Simulation summary

formula & space group & functional & result \\
\hline
CeIr2Ge2 & P4/nmm & r²SCAN & resistivity times mean free path along worst axis 50.3 ×10⁻¹⁶ Ω m²; spin polarisation of current -22 % \\
Rb3Sc2HfTe6 & C2/m & r2SCAN+rVV10 & resistivity times mean free path along worst axis 171 ×10⁻¹⁶ Ω m² \\
Cu6Ba2P5 & I4/mmm & r²SCAN & resistivity times mean free path along worst axis 44.9 ×10⁻¹⁶ Ω m² \\
Sc3MgIn4 & I4/mmm & r²SCAN & resistivity times mean free path along worst axis 22.8 ×10⁻¹⁶ Ω m²; spin polarisation of current -17 % \\